DFT results

At the r²SCAN level, BiLaPd₄ (F4̄3m, #216) shows a nearest-neighbour spacing d(Pd–Pd) of 2.74 Å, a La–Pd nearest-neighbor distance of 3.22 Å and a Pd–Bi nearest-neighbor distance of 3.22 Å.
At the r²SCAN+U level, CaMg₃₀NiO₃₂ (P4/mmm, #123) shows a Mg–O nearest-neighbor distance of 2.01 Å, a Ni–O nearest-neighbor distance of 2.02 Å and a Ca–O nearest-neighbor distance of 2.21 Å.
At the r²SCAN level, AlLaY₂ (Amm2, #38) shows a nearest-neighbour spacing d(La–La) of 3.05 Å, an Y–Al nearest-neighbor distance of 3.22 Å and a nearest-neighbour spacing d(Y–Y) of 3.27 Å.
According to r²SCAN+rVV10, CrSe₃ (P2₁/c, #14) has a nearest-neighbour spacing d(Se–Se) of 2.41 Å and a Cr–Se nearest-neighbor distance of 2.48 Å.
At the r²SCAN level, K₂Mo₂O₃(O₂)₄·4H₂O (P1̄, #2) shows an O–H nearest-neighbor distance of 0.97 Å, a nearest-neighbour spacing d(O–O) of 1.46 Å, a Mo–O nearest-neighbor distance of 1.70 Å and a K–O nearest-neighbor distance of 2.65 Å.
According to r²SCAN+rVV10, Bi₂SbZr₃ (Cmcm, #63) has a Zr–Bi nearest-neighbor distance of 2.90 Å and a Zr–Sb nearest-neighbor distance of 2.95 Å.
According to r²SCAN, Nb4GaB2P (P-6m2) has a Nb–B nearest-neighbor distance of 2.25 Å, a Nb–P nearest-neighbor distance of 2.55 Å and a Nb–Ga nearest-neighbor distance of 2.82 Å.
At the r²SCAN level, Ga₁₆Hf₆Rh₇ (Fm3̄m, #225) shows a Rh–Ga nearest-neighbor distance of 2.51 Å and a Hf–Ga nearest-neighbor distance of 2.73 Å.
According to r²SCAN+rVV10, Br₆CsPuSc (C2, #5) has a Sc–Br nearest-neighbor distance of 2.67 Å, a Pu–Br nearest-neighbor distance of 2.92 Å and a Cs–Br nearest-neighbor distance of 3.54 Å.
At the r²SCAN level, La2CuGe (P21/m) shows a Cu–Ge nearest-neighbor distance of 2.60 Å and a La–Cu nearest-neighbor distance of 3.11 Å.
According to r²SCAN, CrFeP (P21/m) has a Fe–P nearest-neighbor distance of 2.20 Å and a Cr–P nearest-neighbor distance of 2.36 Å.
According to r²SCAN+U, MnO₆PdY₂ (P2₁/c, #14) has a Mn–O nearest-neighbor distance of 1.92 Å, a Pd–O nearest-neighbor distance of 2.16 Å and an Y–O nearest-neighbor distance of 2.23 Å.
According to r²SCAN, Ga₈RuSc₂ (P4/mmm, #123) has a Ru–Ga nearest-neighbor distance of 2.49 Å, a nearest-neighbour spacing d(Ga–Ga) of 2.78 Å and a Sc–Ga nearest-neighbor distance of 2.88 Å.
According to r²SCAN, DyO₈Rb₃V₂ (P3̄m1, #164) has a V–O nearest-neighbor distance of 1.65 Å, a Dy–O nearest-neighbor distance of 2.26 Å and a Rb–O nearest-neighbor distance of 2.73 Å.
According to r²SCAN, Ca3PuHf2N6 (C2/m) has a Hf–N nearest-neighbor distance of 2.22 Å, a Pu–N nearest-neighbor distance of 2.33 Å and a Ca–N nearest-neighbor distance of 2.41 Å.
At the r²SCAN level, TbScGe2O7 (C2) shows a Ge–O nearest-neighbor distance of 1.74 Å, a Sc–O nearest-neighbor distance of 2.08 Å and a Tb–O nearest-neighbor distance of 2.23 Å.
According to r²SCAN+rVV10, Br₆NpY (C2, #5) has an Y–Br nearest-neighbor distance of 2.79 Å and a Np–Br nearest-neighbor distance of 2.89 Å.
At the r²SCAN level, Hf2RuRh (Fm-3m) shows a Hf–Rh nearest-neighbor distance of 2.81 Å and a Hf–Ru nearest-neighbor distance of 2.81 Å.
According to r²SCAN+rVV10, Ba8RuAg2 (C2/m) has a nearest-neighbour spacing d(Ag–Ag) of 2.87 Å, a Ba–Ru nearest-neighbor distance of 2.90 Å and a Ba–Ag nearest-neighbor distance of 3.31 Å.
At the r²SCAN level, Mg₅Pt₆Ti (Immm, #71) shows a Ti–Pt nearest-neighbor distance of 2.67 Å and a Mg–Pt nearest-neighbor distance of 2.71 Å.
At the r²SCAN level, Hg₂Li₃O₆Sb (C2/m, #12) shows a Sb–O nearest-neighbor distance of 2.00 Å, a Li–O nearest-neighbor distance of 2.04 Å and a Hg–O nearest-neighbor distance of 2.38 Å.
At the r²SCAN level, F₁₀Pu₃Rb (Fm3̄m, #225) shows a Pu–F nearest-neighbor distance of 2.32 Å and a Rb–F nearest-neighbor distance of 2.89 Å.
According to r²SCAN, CaY2F8 (P4/mmm) has an Y–F nearest-neighbor distance of 2.28 Å and a Ca–F nearest-neighbor distance of 2.36 Å.
At the r²SCAN level, Fr₂NbO₄Tl (I4̄, #82) shows a Nb–O nearest-neighbor distance of 1.86 Å, a Tl–O nearest-neighbor distance of 2.66 Å and a Fr–O nearest-neighbor distance of 3.01 Å.